Calculated properties

Within r²SCAN+rVV10, TiTe2(0001) on a cubic ZnS(111)A substrate is found to have a shortest nearest-neighbor distance across the interface of 2.96 Å and an interfacial dipole of -0.37 eV.